We ran MACE-MPA-0 (machine-learned potential) on the Ba₄SbBiO (100) surface in I4mm (film thickness 7.8 Å) and found that its surface energy is 0.46 J m⁻².

We ran DFT-PBEsol on the FePd₃Cu (001) surface in Cmcm (film thickness 7.7 Å) and found that its surface energy is 2.01 J m⁻².